Simulation summary

We ran LDA on ordered In0.25Al0.75P0.5As0.5 (No. 6) ((001) in-plane biaxial strain of +1.6%) and found that its mean electron mass is 0.12 m_e.
When a sheet of GaTe is calculated with rev-vdW-DF2, the mean electron mass is 0.28 m_e.
When Mg2SnGeN4 (Pc) (+1.5% biaxial strain in the (100) plane, other dimensions held) is calculated with mBJ, the mean electron mass is 0.28 m_e.
When ScPb2SbO6 (No. 123) (under uniaxial strain of -2% in the [110] direction) is calculated with optB88-vdW, the mean electron mass is 0.31 m_e.
When Sr2HgB2O6 (No. 166) ((0001) in-plane biaxial strain of -1%) is calculated with LAK, the mean electron mass is 0.40 m_e.
We ran LDA on ordered ZnSe0.5Te0.5 (No. 156) and found that its mean electron mass is 0.08 m_e.
When Sc2InGaSe6 (R3) is calculated with PBEsol (remark: doubtful: two programs disagree under PBEsol), the mean electron mass is 0.23 m_e.
We ran PBE on YAlTaNbO8 (P2) (+2% uniaxial strain along [010]) and found that its mean electron mass is 2.89 m_e.